First-principles data

Compound	Space group	System	Functional	Result
KNaCu2Se2	P-3m1	-	HSE06	calculated VBM–CBM gap 1.25 eV
Au₃RbKCsAs₂	No. 166	superlattice period 2 + 2	r²SCAN	hole effective mass (harmonic mean over directions) 0.586 m₀
AlNiPdTi	No. 216	-	MACE-MPA-0 (machine-learned potential)	V/N 14.0 Å³ per atom
W₂FeMnP₄	No. 164	superlattice period 1 + 1	PET-OMat-S (machine-learned potential)	enthalpy of formation -0.47 eV per atom